Calculated properties

LAK on r2SCAN geometries run on reduced-density amorphous InGaZnO4 (ρ = 4.75 g cm⁻³), In atom (bonded to 5 O at 2.09 to 2.22 Å) (the lower in coupling of 2 such), defect-free, quenched sample 2 (remark: such values missed their lab check, which had only other elements; a learned potential made the glass) finished: quadrupole coupling C_Q of ¹¹⁵In = -117 MHz